* LaOsBe12 (Fm-3c): r²SCAN+rVV10 net spin moment 0.0 Bohr magnetons per atom
* SrSiO2Se (Cm): r²SCAN+rVV10 volume per atom 20 Å³/atom